compound  space group  system  functional  result
orthorhombic Mo3Rh5  No. 38  neutral Rh vacancy (V_Rh) (site 3 of 3), supercell of 32 atoms  PBEsol  D(E) averaged from about 0.4 eV below to about 0.4 eV above E_F 0.839 states/eV per atom
trigonal Mn2Ga2Ge  No. 164  neutral Ge self-interstitial (Ge_i), supercell of 30 atoms  HISS  D(E) averaged from about 0.4 eV below to about 0.4 eV above E_F 0.343 states/eV per atom; spin polarization near E_F -19.63 %; net spin magnetic moment per cell 42.09 Bohr magnetons; largest on-site spin moment 4.022 Bohr magnetons
rhombohedral Ti2NbTa2C5  No. 166  W replacing Ti (W_Ti), substitution level 1/8  HSEsol  D(E) averaged from about 0.4 eV below to about 0.4 eV above E_F 0.254 states/eV per atom
rhombohedral Ag3CuCo2Sn2  No. 166  neutral Sn vacancy (V_Sn), supercell of 32 atoms  HSE06  D(E) averaged from about 0.4 eV below to about 0.4 eV above E_F 0.242 states/eV per atom; spin polarization near E_F -9.12 %; largest on-site spin moment 1.973 Bohr magnetons
monoclinic Zr3Ni8Al  No. 8  Nb replacing Zr (Nb_Zr) (next to 1 Al, 12 Ni and 3 Zr), substitution level 1/9  r2SCAN  D(E) averaged from about 0.4 eV below to about 0.4 eV above E_F 0.768 states/eV per atom
CaLaNi4In2  Pmm2  neutral La vacancy, 32-atom cell  r2SCAN  D(E) averaged from about 0.4 eV below to about 0.4 eV above E_F 0.765 states/eV per atom
cubic Laves phase TaCr2  -  Mn replacing Cr (Mn_Cr), substitution level 1/16  HSE06  D(E) averaged from about 0.4 eV below to about 0.4 eV above E_F 0.673 states/eV per atom
hexagonal ZrPtSi  No. 186  -  TM  D(E) averaged from about 0.4 eV below to about 0.4 eV above E_F 0.266 states/eV per atom